{"formula": "NbC–GaN (000-1) interface", "xc": "DFT (r2SCAN)", "interfacial energy γ [J/m2]": -0.13}
{"formula": "Pd (111) [Fm-3m] deposited on GaTe (20-1) [C2/m]", "xc": "r²SCAN+rVV10 with HSE06 band edges", "remark": "this method failed a lab check: a barrier's change between two metals on one substrate", "n-type barrier height [eV]": 0.95, "p-type barrier height [eV]": 0.70}